* dried amorphous SiO2, with strained, exposed Si and 1.4 free OH per nm², surface Si atom (bonded to 3 O, and to O of the adsorbate; 1.6 Å below the adsorbate-free surface's top heavy atom) beside reacted Hf(OMe)4 (split into C3H9HfO3 (on O and Si) and CH3O (on Si)), coverage 0.69 per nm²: r2SCAN+rVV10 (remark: one small patch, and a learned potential made the glass; the surface is metastable, as it has a lower form; other products may be lower) distance from Si to its nearest bonded O neighbour 1.63 Å, longest Si-O bond distance 1.66 Å, interatomic distance of the Si-O bond (substrate to adsorbate) 1.67 Å